Calculated properties

DFT (PBE) predicts that a sheet of CoC2N2S2 (+3% uniaxial strain in its plane, at right angles to a shortest lattice vector) has a largest atomic spin magnetic moment of 0.780 μB, a strain-induced change in total energy of 7.601 meV per atom and a uniaxial stress (tension positive) of 3.039 N/m.